Calculated properties

Calculations on Mg₂Y₃Sc (P4/mmm) with MACE-MPA-0 (machine-learned potential) (remark: without LO-TO splitting) yield a top zone-centre optical mode of 209 cm-1.
With DFT (PBEsol), we obtain for Mn2Fe2Co (Fmmm) (remark: without LO-TO splitting) a top zone-centre optical mode of 316 cm-1.
Calculations on BaInP (Pnma) with PET-OMat-S (machine-learned potential) (remark: without LO-TO splitting) yield a top zone-centre optical mode of 272 cm-1.
Calculations on PdCu₄Zn₅ (P4/mmm) with MACE-MPA-0 (machine-learned potential) (remark: without LO-TO splitting) yield a top zone-centre optical mode of 185 cm-1.
With MACE-MPA-0 (machine-learned potential), we obtain for Au₄Ag₃Sn₂ (C2/m) (remark: without LO-TO splitting) a top zone-centre optical mode of 118 cm-1.
With PET-OMat-S (machine-learned potential), we obtain for LaIrNi2 (R3m) (remark: without LO-TO splitting) a top zone-centre optical mode of 245 cm-1.
Calculations on Ba₃SiCl₂ (Immm) with PET-OMAD-S+D3(BJ) (machine-learned potential) (remark: without LO-TO splitting) yield a top zone-centre optical mode of 207 cm-1.
With DFT (PBEsol), we obtain for ordered In₀.₈Ga₀.₂As₀.₄Sb₀.₆ (Imm2) (remark: without LO-TO splitting) a top zone-centre optical mode of 214 cm-1.
Calculations on MgZnSe2 (Pmn21) with SevenNet-0 (machine-learned potential) (remark: without LO-TO splitting) yield a top zone-centre optical mode of 272 cm-1.
Calculations on Ti₂MoAl₃ (Cmmm) with DFT (PBEsol) (remark: without LO-TO splitting) yield a top zone-centre optical mode of 341 cm-1.
With DFT (PBEsol), we obtain for Ti₃WNi₂ (P4/mmm) (remark: without LO-TO splitting) a top zone-centre optical mode of 293 cm-1.
Calculations on Mn2CoZn (P4mm) with MACE-MPA-0 (machine-learned potential) (remark: without LO-TO splitting) yield a top zone-centre optical mode of 194 cm-1.